Calculated properties

When an Au atom inserted into amorphous W50Si20N30 (relaxation started from the biggest holes in the network, averaged over sites) is calculated with r2SCAN meta-GGA (remark: not checked against measurements; a learned potential made the glass; an estimate, as the glass settled further at some sites), the solution energy referenced to bulk Au is 1.22 eV.